α-quartz SiO2, sodium in an interstitial position paired with a boron-on-silicon substitution, q = 0 by DFT (r2SCAN) (remark: such values missed their lab check) => average change in oxygen 1s binding energy from its perfect-crystal value for 2 atoms 1.3 Å from the defect center (initial-state approximation) -0.72 eV, initial-state O 1s core-level binding energy shift relative to the pristine crystal for an atom 2.2 Å from the defect center -1.02 eV, initial-state O 1s core-level binding energy shift relative to the pristine crystal for an atom 2.6 Å from the defect center -1.09 eV, initial-state Si 2p core-level binding energy shift relative to the pristine crystal for an atom 2.6 Å from the defect center -0.08 eV, initial-state Si 2p core-level binding energy shift relative to the pristine crystal for an atom 2.9 Å from the defect center -0.25 eV, O 1s binding energy shift from the defect-free crystal in the initial-state approximation, for one atom 3.0 Å from the defect centre (lower value of 2 site types at this distance) 0.30 eV
InGaZnO4 (P2/m), tungsten-on-indium substitution paired with a nitrogen-on-oxygen substitution, Ga and Zn in ordered rows, defect charge +2, In site: In–O 2.17–2.23 Å (×6), and O site: O–Ga 1.94 Å (×1), O–In 2.21–2.23 Å (×3) by DFT (r2SCAN) (remark: such values missed their lab check) => average change in oxygen 1s binding energy from its perfect-crystal value for 2 atoms 2.2 Å from the defect center (initial-state approximation) 1.32 eV, average change in oxygen 1s binding energy from its perfect-crystal value for 2 atoms 2.3 Å from the defect center (initial-state approximation) 1.38 eV, initial-state O 1s core-level binding energy shift relative to the pristine crystal for an atom 3.0 Å from the defect center 0.59 eV, initial-state O 1s core-level binding energy shift relative to the pristine crystal for an atom 3.2 Å from the defect center 0.51 eV, initial-state O 1s core-level binding energy shift relative to the pristine crystal for an atom 3.3 Å from the defect center 0.87 eV, average change in oxygen 1s binding energy from its perfect-crystal value for 2 atoms 3.4 Å from the defect center (initial-state approximation) 0.85 eV